First-principles data

wurtzite GaN (space group P6₃mc, No. 186), defect pair of Al substituting for Ga and a Ga-site vacancy (AlGa–VGa), spin magnetic moments of 1 and 0 μB in charge states -2 and -3, respectively by HISS (remark: such values missed their lab check) -> photon energy of vertical emission on electron capture at charge -2, if radiative 0.68 eV, vertical excitation energy from the defect level to the CBM, initial charge state -3 2.12 eV, photon energy of vertical emission on hole capture at charge -3, if radiative 1.94 eV, vertical optical ionization energy, hole to the valence band, initial charge state -2 3.38 eV
alpha-Al₂O₃ (space group R3̄c, No. 167), N at an interstitial site (Nᵢ), total magnetic moment 1 μB for q = 0 and 0 μB for q = -1, metastable configuration at q = -1 by r2SCAN meta-GGA (remark: such energies were too low in their lab check) -> photon energy of vertical emission on electron capture at charge 0, if radiative 2.40 eV, vertical excitation energy from the defect level to the CBM, initial charge state -1 5.48 eV, photon energy of vertical emission on hole capture at charge -1, if radiative 1.67 eV, vertical optical ionization energy, hole to the valence band, initial charge state 0 4.75 eV
monoclinic Ga₂O₃, defect pair of Ti substituting for Ga and an O-site vacancy (TiGa–VO), CN(Ga site) = 6 O at 2.00 Å on average, CN(O site) = 4 Ga at 2.01 Å on average, total moment 0 μ_B in the +3 charge state and 1 μ_B in the +2 charge state by HSE06 hybrid DFT (remark: one charge is never the lowest (negative U); the pair isn't bound at some charges; the host also self-traps holes; such energies were too low in their lab check) -> photon energy of vertical emission on hole capture at charge +2, if radiative 1.79 eV, vertical optical ionization energy, hole to the valence band, initial charge state +3 3.96 eV
HfZrO4 (space group Pc), Mg on Hf's site next to a vacancy of O, on the O site with 2 Hf + 1 Zr neighbours at a mean 2.11 Å, net spin 0 μB at charge 0 and 1 μB at charge -1 by r2SCAN meta-GGA (remark: the host also self-traps holes; such energies were too low in their lab check) -> photon energy of vertical emission on hole capture at charge -1, if radiative 2.52 eV
C (space group Fd-3m), Mg on C's site next to a vacancy of C, net spin 3 μB at charge -1 and 2 μB at charge -2 by r2SCAN meta-GGA (remark: the spin is unsure; such energies were too low in their lab check) -> photon energy of vertical emission on electron capture at charge -1, if radiative 1.75 eV, vertical excitation energy from the defect level to the CBM, initial charge state -2 1.93 eV, photon energy of vertical emission on hole capture at charge -2, if radiative 2.43 eV, vertical optical ionization energy, hole to the valence band, initial charge state -1 2.61 eV
zinc-blende GaAs (space group F4̄3m, No. 216), defect pair of Si substituting for As and an As-site vacancy (SiAs–VAs), spin magnetic moments of 0 and 1 μB in charge states +2 and +1, respectively by HSE06 hybrid DFT (remark: one charge is never the lowest (negative U); such energies were too low in their lab check) -> photon energy of vertical emission on electron capture at charge +2, if radiative 0.55 eV, vertical optical ionization energy, hole to the valence band, initial charge state +2 0.80 eV
monoclinic ZrO₂, C substituting for O (CO), O site with Zr coordination number 4 and average bond distance 2.21 Å, supercell moment 1 μB for charge -1, 0 μB for charge -2 by HISS (remark: one charge is never the lowest (negative U); the host also self-traps holes; such values missed their lab check) -> photon energy of vertical emission on hole capture at charge -2, if radiative 2.49 eV, vertical optical ionization energy, hole to the valence band, initial charge state -1 4.50 eV
beta-Si3N4 (space group P63/m), O on N's site next to a vacancy of N, on the N site with 3 Si neighbours at a mean 1.73 Å and the N site with 3 Si neighbours at a mean 1.74 Å, net spin 1 μB at charge +1 and 0 μB at charge 0 by r2SCAN meta-GGA (remark: one charge is never the lowest (negative U); such energies were too low in their lab check) -> photon energy of vertical emission on electron capture at charge +1, if radiative 2.73 eV, vertical excitation energy from the defect level to the CBM, initial charge state 0 4.74 eV, photon energy of vertical emission on hole capture at charge 0, if radiative 0.25 eV, vertical optical ionization energy, hole to the valence band, initial charge state +1 2.25 eV
diamond cubic Si, defect pair of a substitutional As atom and F at an interstitial site (As_Si–Fᵢ), spin magnetic moments of 0 and 1 μB in charge states +2 and +1, respectively by DD-r2SCAN (remark: one charge is never the lowest (negative U); the pair isn't bound at some charges; such values missed their lab check) -> photon energy of vertical emission on electron capture at charge +2, if radiative 0.39 eV, vertical excitation energy from the defect level to the CBM, initial charge state +1 0.74 eV, photon energy of vertical emission on hole capture at charge +1, if radiative 0.41 eV, vertical optical ionization energy, hole to the valence band, initial charge state +2 0.75 eV
wurtzite ZnO (space group P63mc), Bi on Zn's site, net spin 0 μB at charge +3 and 1 μB at charge +2 by HSE06 hybrid DFT (remark: such energies were too low in their lab check) -> photon energy of vertical emission on electron capture at charge +3, if radiative 1.29 eV, vertical optical ionization energy, hole to the valence band, initial charge state +3 1.25 eV
monoclinic HfO₂, defect pair of Nb substituting for Hf and Si substituting for Hf (NbHf–SiHf), total magnetic moment 1 μB for q = 0 and 2 μB for q = -1, metastable configuration at q = 0 by DD-r2SCAN (remark: the host also self-traps holes; such values missed their lab check) -> photon energy of vertical emission on hole capture at charge -1, if radiative 3.74 eV, vertical optical ionization energy, hole to the valence band, initial charge state 0 5.62 eV
InGaZnO4 (space group P2/m), Li on Zn's site next to Li on Zn's site, with its cations ordered, net spin 1 μB at charge +1 and 0 μB at charge 0 by HSE06 hybrid DFT (remark: such energies were too low in their lab check) -> photon energy of vertical emission on electron capture at charge +1, if radiative 1.34 eV, vertical optical ionization energy, hole to the valence band, initial charge state +1 1.68 eV
rutile SnO2 (space group P42/mnm), Pt on Sn's site, net spin 1 μB at charge +1 and 0 μB at charge 0 by DD-r2SCAN (remark: such values missed their lab check) -> photon energy of vertical emission on electron capture at charge +1, if radiative 1.96 eV, vertical excitation energy from the defect level to the CBM, initial charge state 0 3.46 eV, photon energy of vertical emission on hole capture at charge 0, if radiative 0.52 eV, vertical optical ionization energy, hole to the valence band, initial charge state +1 2.02 eV
w-AlN, Al-on-N antisite defect (AlN), spin magnetic moments of 2 and 3 μB in charge states +2 and +1, respectively by DD-r2SCAN (remark: such values missed their lab check) -> photon energy of vertical emission on electron capture at charge +2, if radiative 2.03 eV, vertical excitation energy from the defect level to the CBM, initial charge state +1 4.55 eV, photon energy of vertical emission on hole capture at charge +1, if radiative 2.09 eV, vertical optical ionization energy, hole to the valence band, initial charge state +2 4.62 eV
Si₂N₂O (space group Cmc2₁, No. 36), Cu substituting for Si (CuSi), spin magnetic moments of 3 and 2 μB in charge states 0 and -1, respectively by DD-r2SCAN (remark: such values missed their lab check) -> photon energy of vertical emission on electron capture at charge 0, if radiative 4.90 eV, vertical excitation energy from the defect level to the CBM, initial charge state -1 6.97 eV, photon energy of vertical emission on hole capture at charge -1, if radiative 1.08 eV, vertical optical ionization energy, hole to the valence band, initial charge state 0 3.15 eV
hexagonal La₂O₃, Bi substituting for La (BiLa), spin magnetic moments of 1 and 0 μB in charge states +1 and 0, respectively by r2SCAN meta-GGA (remark: one charge is never the lowest (negative U); such energies were too low in their lab check) -> photon energy of vertical emission on electron capture at charge +1, if radiative 3.15 eV
cubic Y₂O₃, Zr substituting for Y (ZrY), 6-fold O-coordinated Y site, mean distance 2.28 Å, total magnetic moment 0 μB for q = +1 and 1 μB for q = 0, metastable configuration for q = +1 by HISS (remark: the host also self-traps holes; such values missed their lab check) -> photon energy of vertical emission on hole capture at charge 0, if radiative 4.50 eV
zinc-blende CdTe (space group F-43m), interstitial Te, net spin 0 μB at charge +2 and 1 μB at charge +1 by HSE06 hybrid DFT (remark: the same atoms are lower as another defect; such energies were too low in their lab check) -> photon energy of vertical emission on electron capture at charge +2, if radiative 0.10 eV, vertical optical ionization energy, hole to the valence band, initial charge state +2 1.41 eV
anatase TiO₂ (space group I4₁/amd, No. 141), N substituting for O (NO), spin magnetic moments of 1 and 0 μB in charge states 0 and -1, respectively by HSE06 hybrid DFT (remark: one charge is never the lowest (negative U); such energies were too low in their lab check) -> photon energy of vertical emission on electron capture at charge 0, if radiative 0.79 eV, vertical excitation energy from the defect level to the CBM, initial charge state -1 3.09 eV
diamond-cubic Ge (space group Fd-3m), P on Ge's site next to a vacancy of Ge, net spin 1 μB at charge -2 and 0 μB at charge -3 by HSE06 hybrid DFT (remark: less sure for a partly filled level; such energies were too low in their lab check) -> photon energy of vertical emission on electron capture at charge -2, if radiative 0.14 eV, vertical excitation energy from the defect level to the CBM, initial charge state -3 0.25 eV, photon energy of vertical emission on hole capture at charge -3, if radiative 0.54 eV, vertical optical ionization energy, hole to the valence band, initial charge state -2 0.65 eV